compound	case	theory	remark	result
B-doped layered hexagonal Al0.75Sc0.25N (8.33% of cation sites, layers held flat)	pinned to the wurtzite polymorph's (0001) surface mesh, biaxial in-plane strain of -2%, cation disorder from a single Al32Sc12B4N48 SQS	PBEsol	not checked against measurements	lattice constant a 3.147 Å; lattice constant c 4.651 Å
erbium-doped zinc blende AlN, 50 at.% on the cation sublattice	fully relaxed, single Al24Er24N48 SQS	LDA	not checked against measurements	lattice constant a 4.727 Å